Computed values

Formula & System & Method & Remark & Result \\
\hline
CH$_{3}$C(CH$_{2}$)CH$_{3}$ on the N/Ti-terminated (100) surface of TiN & - & rev-vdW-DF2 & - & largest C-C bond length inside the adsorbate 1.50 Å \\
TaCp(CO)3 adsorbed on Al-terminated Al3Ta(110) & - & rev-vdW-DF2 & - & largest C-C bond length inside the adsorbate 1.43 Å; largest C-O bond length inside the adsorbate 1.45 Å \\
cyclo[CH(CH3)CH2CH2CH2CH2] adsorbed on Si-terminated ZrSi2(021) (axes c < a < b) & - & rev-vdW-DF2 & - & largest C-C bond length inside the adsorbate 1.55 Å \\
Ti(C2H5)CpCl2 adsorbed on Al-terminated γ-TiAl(110) & - & rev-vdW-DF2 & - & largest C-C bond length inside the adsorbate 1.53 Å; largest Ti-Cl bond length inside the adsorbate 2.44 Å \\
Sc(CH$_{3}$CH(CH$_{2}$)CH$_{3}$)I2 on the mixed Al/Sc termination of Al$_{3}$Sc(111) & - & rev-vdW-DF2 & - & largest C-C bond length inside the adsorbate 1.54 Å; Sc–H bond distance in the adsorbate 2.20 Å; largest Sc-I bond length inside the adsorbate 2.93 Å \\
Al(acac)(CH$_{3}$)$_{2}$(ads) on Rh(111) & acac: acetylacetonate & rev-vdW-DF2 & a bond is so stretched that an adsorbate may be little more than its pieces; some starts fell apart, so it may be short-lived & largest C-C bond length inside the adsorbate 1.51 Å; largest Al-O bond length inside the adsorbate 1.86 Å; largest C-O bond length inside the adsorbate 1.40 Å \\
cyclo[CH(SiI)CHCHCHCH] adsorbed on Si-terminated hexagonal MoSi2(10-11) & - & rev-vdW-DF2 & - & largest C-C bond length inside the adsorbate 1.56 Å \\
cyclo-CH(CH$_{2}$CH$_{3}$)CH$_{2}$CH$_{2}$CH$_{2}$CH$_{2}$/CoAl(110) (Al/Co termination) & - & rev-vdW-DF2 & - & largest C-C bond length inside the adsorbate 1.55 Å; C–H bond distance in the adsorbate 1.14 Å \\
CH$_{3}$CH(CH$_{3}$)CH(CH$_{3}$)CH$_{3}$ adsorbed on the Al-terminated RuAl(100) surface & - & rev-vdW-DF2 & - & largest C-C bond length inside the adsorbate 1.54 Å \\
NbCp(CO)4 adsorbed on Si-terminated NbSi2(10-12) & - & rev-vdW-DF2 & some starts fell apart, so it may be short-lived & largest C-C bond length inside the adsorbate 1.43 Å; largest C-O bond length inside the adsorbate 1.26 Å \\
Si(CH3)(OC(CH3)(CHC(CH3)(O))) adsorbed on Ir(111) & - & rev-vdW-DF2 & - & largest C-C bond length inside the adsorbate 1.56 Å \\
Si(CH$_{3}$)(OC(CH$_{3}$)(CHC(CH$_{3}$)(O))) adsorbate on the (110) surface of molybdenum & - & rev-vdW-DF2 & - & largest C-C bond length inside the adsorbate 1.51 Å \\